{"compound": "Hg2MnZnS2Se2", "space_group": "P1", "method": "r²SCAN", "hole effective mass mh* harmonically averaged over directions [m_e]": 0.343, "maximum local spin moment [μ_B]": 4.356}
{"compound": "AsCs3Ga3H3Sb2", "space_group": "R3", "method": "optB88-vdW", "hole effective mass mh* harmonically averaged over directions [m_e]": 0.087, "Voigt–Reuss–Hill shear modulus [GPa]": 11.91, "VRH-averaged elastic modulus E [GPa]": 31.21, "highest Gamma-point phonon wavenumber of the calculated cell [cm-1]": 1630, "Voigt-Reuss-Hill Poisson ratio ν_VRH": 0.310, "polycrystalline longitudinal sound velocity [km/s]": 3.049}
{"compound": "Cl4Rb3Tl", "space_group": "I4/mmm", "method": "mTASK", "hole effective mass mh* harmonically averaged over directions [m_e]": 0.813}
{"compound": "B2BaHfO6", "space_group": "R-3c", "method": "r2SCAN+D3(BJ)", "hole effective mass mh* harmonically averaged over directions [m_e]": 4.489}
{"compound": "CdK2S2Te2Th", "space_group": "P2/m", "method": "r2SCAN+D4", "hole effective mass mh* harmonically averaged over directions [m_e]": 0.458}
{"compound": "MgPbC4N4S4", "space_group": "I-4", "method": "r2SCAN+rVV10+SOC", "remark": "doubtful", "hole effective mass mh* harmonically averaged over directions [m_e]": 1.511}
{"compound": "ordered Ba0.875Ca0.125O", "space_group": "P-6m2", "method": "GGA-PBEsol", "hole effective mass mh* harmonically averaged over directions [m_e]": 0.918, "highest Gamma-point phonon wavenumber of the calculated cell [cm-1]": 444.2}
{"compound": "F6GaLa", "space_group": "Fm-3m", "method": "BEEF-vdW", "remark": "doubtful", "hole effective mass mh* harmonically averaged over directions [m_e]": 5.701}
{"compound": "CdGeS4SnZn", "space_group": "Pm", "method": "r²SCAN", "hole effective mass mh* harmonically averaged over directions [m_e]": 0.750}
{"compound": "KLaO6Sn2", "space_group": "Imm2", "method": "PBEsol+U", "hole effective mass mh* harmonically averaged over directions [m_e]": 1.652}
{"compound": "ordered AlAs0.8Sb0.2", "space_group": "I-4m2", "method": "GGA-PBEsol", "remark": "doubtful", "hole effective mass mh* harmonically averaged over directions [m_e]": 0.236}
{"compound": "GeLi2S4Si", "space_group": "Fmm2", "method": "GGA-PBEsol", "hole effective mass mh* harmonically averaged over directions [m_e]": 0.367, "Voigt–Reuss–Hill shear modulus [GPa]": 18.46, "VRH-averaged elastic modulus E [GPa]": 47.66, "Voigt-Reuss-Hill Poisson ratio ν_VRH": 0.291, "polycrystalline longitudinal sound velocity [km/s]": 4.943}
{"compound": "Cd2PbTe3", "space_group": "Cc", "method": "GGA-PBEsol", "hole effective mass mh* harmonically averaged over directions [m_e]": 0.681, "Voigt–Reuss–Hill shear modulus [GPa]": 4.45, "VRH-averaged elastic modulus E [GPa]": 12.41, "Voigt-Reuss-Hill Poisson ratio ν_VRH": 0.396, "polycrystalline longitudinal sound velocity [km/s]": 2.052}
{"compound": "MgCdO2", "space_group": "R3m", "method": "PBEsol+D3(BJ)", "remark": "doubtful", "hole effective mass mh* harmonically averaged over directions [m_e]": 0.584}
{"compound": "AgCuMgSnTe4", "space_group": "I-4", "method": "r²SCAN", "hole effective mass mh* harmonically averaged over directions [m_e]": 0.180}
{"compound": "AsAu2O8PSr2", "space_group": "Amm2", "method": "r²SCAN", "hole effective mass mh* harmonically averaged over directions [m_e]": 1.218, "highest Gamma-point phonon wavenumber of the calculated cell [cm-1]": 1014}
{"compound": "HfMgO4Zn", "space_group": "Cm", "method": "r²SCAN", "hole effective mass mh* harmonically averaged over directions [m_e]": 1.136, "highest Gamma-point phonon wavenumber of the calculated cell [cm-1]": 736.8, "ΔE_mix vs. C2/m Zn2HfO4 and C2/m Mg2HfO4 [meV atom⁻¹]": 4.516}
{"compound": "At2Cl2Cs2Pb", "space_group": "I4/mmm", "method": "LDA", "hole effective mass mh* harmonically averaged over directions [m_e]": 0.375, "Voigt–Reuss–Hill shear modulus [GPa]": 5.64, "VRH-averaged elastic modulus E [GPa]": 15.43, "C11 [GPa]": 47.88, "C12 [GPa]": 10.66}
{"compound": "Ag2S2SeSn", "space_group": "Cmc21", "method": "r²SCAN", "remark": "doubtful", "hole effective mass mh* harmonically averaged over directions [m_e]": 0.242}
{"compound": "NaSr2InI4Br2", "space_group": "P1", "method": "r²SCAN", "hole effective mass mh* harmonically averaged over directions [m_e]": 3.972, "highest Gamma-point phonon wavenumber of the calculated cell [cm-1]": 154.6, "ΔE_mix vs. R3 NaSr2InBr6 and R3 NaSr2InI6 [meV atom⁻¹]": 6.915}
{"compound": "MgSe3TeZn3", "space_group": "R3m", "method": "LDA", "hole effective mass mh* harmonically averaged over directions [m_e]": 0.246}
{"compound": "Al4CuGaO8", "space_group": "R3m", "method": "GGA-PBEsol", "remark": "doubtful: two programs disagree under PBEsol", "hole effective mass mh* harmonically averaged over directions [m_e]": 6.125}
{"compound": "Cd3Hg3Se2S4", "space_group": "Cm", "method": "r2SCAN+rVV10", "hole effective mass mh* harmonically averaged over directions [m_e]": 0.164}
{"compound": "Cs3RbTl2In2Te4", "space_group": "Pm", "method": "r²SCAN", "hole effective mass mh* harmonically averaged over directions [m_e]": 0.981, "highest Gamma-point phonon wavenumber of the calculated cell [cm-1]": 124.6, "ΔE_mix vs. Pm Cs2TlInTe2 and Pm Rb2TlInTe2 [meV atom⁻¹]": -1.676}